crystal, case, functional, remark, result
ScPd2Ga on top of N-terminated diamond (111), -, DFT-r2SCAN, -, interface energy 4.22 J/m²
cubic InAs (110)/cubic CuI (110) heterointerface, -, r2SCAN+rVV10, not checked against measurements, valence offset (film less substrate) -0.32 eV; conduction offset (film less substrate) -1.83 eV
InGaP (62.5% In)/GaAsP (12.5% P) on a (001) GaAs substrate, -, HSE06 with spin–orbit coupling, -, electron barrier from the first layer into the second 0.025 eV; hole barrier from the first layer into the second -0.370 eV; calculated first layer's gap 1.745 eV; calculated second layer's gap 1.401 eV
hcp Os (0001)/cubic SiC2N4 (111) contact, -, r2SCAN+rVV10 with HSE06 band edges, this method failed a lab check: a barrier's change between two metals on one substrate, electron barrier 2.77 eV; hole barrier 2.80 eV
tetragonal Ta4N5 (100) on top of monoclinic Ir4Si5 (001), -, r2SCAN+rVV10, -, work of separation 2.63 J/m²; shortest distance across 2.21 Å; contact potential -1.31 eV
Hf2Ga on top of AlN (000-1), -, r2SCAN with HSE06 band edges, this method failed its lab check, electron barrier 1.68 eV; hole barrier 3.92 eV
In (101)/CaTiO3 (001) interface, -, r2SCAN+rVV10 with HSE06 band edges, -, electron barrier 0.03 eV
Fm-3m Ac(111) on Pnma YF3(101), -, r2SCAN+rVV10, -, shortest distance across 2.68 Å; interface dipole 0.38 eV
P63/mmc MoTe2(0001) on Cmcm Al2TiO5(010), -, r2SCAN+rVV10, -, work of separation 0.37 J/m²; shortest distance across 3.09 Å; interface dipole -0.23 eV
monolayer α-In2Se3 (octahedral In down) on V(110), -, r2SCAN+rVV10, the sheet didn't stay whole, unrelaxed work of separation 5.618 J/m²; spacing 1.872 Å; work function of the contact 4.947 eV; change of vacuum level on adding the sheet -0.489 eV
Na on top of CdSe (0001), -, DFT-r2SCAN, -, interface energy -2.87 J/m²
Co on top of Ga2AsP (001), -, r2SCAN with HSE06 band edges, this method failed a lab check: a barrier's change between two contacts on one III–V crystal; this method failed a lab check: a barrier's change between two nitrides or other such compounds on Si or Ge, electron barrier 1.11 eV; hole barrier 0.69 eV
"largely disordered HfLu deposited on HfO2, with 7 interfacial O atoms per nm²", -, r2SCAN with HSE06 band edges, a learned potential made the glass; doubtful, hole barrier 4.67 eV
AlB2-type YSi2 (11-20) on top of trigonal BaMg2As2 (0001), -, r2SCAN+rVV10, this method failed a lab check: work of separation, work of separation 0.96 J/m²
"tetragonal Ga2AsP (100) [zincblende (110)]/tetragonal AlInP2 (112) [zincblende (110)] heterointerface, coincidence cell 3", -, r2SCAN+rVV10 with HSE06 band edges, not checked against measurements, valence offset (film less substrate) 0.51 eV; conduction offset (film less substrate) 0.09 eV
InAsP (37.5% P)/InAs on a (001) InAs substrate, -, HSE06 with spin–orbit coupling, -, electron barrier from the first layer into the second -0.166 eV; hole barrier from the first layer into the second -0.092 eV; calculated first layer's gap 0.558 eV; calculated second layer's gap 0.300 eV
WSi2(110)/Si(001) interface with Sc substituted for W, 1.12×10¹⁴ per cm², DFT-r2SCAN, another sort of site lies lower; a lone dopant may differ; an idealized interface; this method failed its lab check, segregation energy (from the interior of WSi2) -0.78 eV; shift of the electron barrier (doped less clean) 0.02 eV
cubic ZrN (100) on top of orthorhombic Ag2SiO3 (001), -, r2SCAN+rVV10, this method failed a lab check: work of separation, work of separation 2.35 J/m²
P63/mmc Nb4AlC3(0001) on R-3c LaAlO3(0001), -, r2SCAN+rVV10 with HSE06 band edges, this method failed a lab check: a barrier's change between two metals on one substrate, electron barrier 1.73 eV; hole barrier 3.51 eV
InAlAs (81.25% In)/InP on a (110) InP substrate, -, HSE06 with spin–orbit coupling, -, electron barrier from the first layer into the second 0.146 eV; hole barrier from the first layer into the second 0.465 eV; calculated first layer's gap 0.773 eV; calculated second layer's gap 1.384 eV
2D heterostructure ZrSeS/Mo0.25W0.75Te2, -, HSE06 with r2SCAN's spin-orbit shift, "unreliable, as it has next to no gap", calculated lower sheet's gap 1.223 eV; calculated upper sheet's gap 1.376 eV
Al0.9Ba0.1O1.05N0.26/GaN gate stack, -, r2SCAN with hybrid band edges, a learned potential made the glass; this method failed a lab check: barrier for electrons, electron barrier 2.415 eV
ScW deposited on ZrO2, -, DFT-r2SCAN, a learned potential made the glass, work function of the parted electrode 3.217 eV; unrelaxed work of separation 4.125 J/m²
Os(0001) on PbWO4(001) (scheelite structure), -, r2SCAN+rVV10 with HSE06 band edges, -, electron barrier 1.87 eV
Be2Ga2O5/InP gate stack, -, DFT-r2SCAN, a learned potential made the glass; this method failed its lab check, insulator density 3.870 g/cm³; insulator's optical permittivity 2.958
YCu2 on top of AlAs (001), -, r2SCAN with HSE06 band edges, this method failed its lab check, electron barrier 0.60 eV; hole barrier 1.39 eV
Be0.8La0.2O0.67N0.29/4H-SiC gate stack, -, r2SCAN with hybrid band edges, a learned potential made the glass; this method failed a lab check: barrier for electrons, electron barrier 0.825 eV
CuAu (101)/β-silicon nitride-structured Si3N4 (0001) interface, -, r2SCAN+rVV10, this method failed its lab check, work of separation 1.15 J/m²; work of adhesion (at most twice the metal's surface energy) 1.15 J/m²; contact angle 101 degrees
tetragonal WO3 (001) on top of rhombohedral SrCN2 (01-12), -, r2SCAN+rVV10, -, work of separation 0.46 J/m²; shortest distance across 2.44 Å; interface dipole 1.55 eV
Si→N substitution at the TiSi(010)/Si(110) junction interface, 1.59×10¹⁴ per cm², DFT-HSE06, another sort of site lies lower; a nearly equal site gives another shift; the contact is strongly strained; an idealized interface; the same calculation in r2SCAN failed its lab check, "energy relative to the main interface site (in place of Si, in the interior of Si) 2.45 eV; energy relative to the main interface site (in place of Si, in the third atomic layer of Si) 2.04 eV; energy relative to the main interface site (in place of Si, in the first atomic layer of Si) 0.00 eV; energy relative to the main interface site (as an interstitial, in the interface) -0.53 eV; energy relative to the main interface site (in place of Si, in the interior of TiSi) 1.90 eV"
Bi (0001)/SnO2 (110) interface, -, r2SCAN+rVV10, -, spacing 2.06 Å
IrTe2 on top of Si (111), -, r2SCAN with HSE06 band edges, this method failed its lab check, electron barrier 0.37 eV; hole barrier 0.75 eV